First-principles data

LaCu2Sn (No. 194) / r2SCAN / states at Fermi level with spin-orbit coupling 0.86 per eV per atom
IrCu2Zn5 (I4/mmm) / r2SCAN / states at Fermi level with spin-orbit coupling 0.26 per eV per atom / cohesive energy with spin-orbit coupling 2.87 eV/atom